Simulation summary

formula & symmetry & system & method & remark & low-frequency dielectric constant \\
\hline
ordered Sc₀.₅In₀.₅N & P4/mmm & -3% biaxial strain parallel to (001), zero out-of-plane strain & DFT-PBEsol & doubtful & 47.7 \\